Computed values

crystal  space group  system  functional  remark  computed band-gap energy [eV]
hexagonal YbHgSn  No. 186  -2% biaxial strain parallel to (0001)  optB86b-vdW  4f levels left out  0.00